First-principles data

Crystal  Theory  Work of separation [J/m²]  Shortest distance across [Å]  Interface dipole [eV]
P21/c As2S3(010) on I41/amd NbBO4(110)  r²SCAN+rVV10  0.277  2.92  0.0266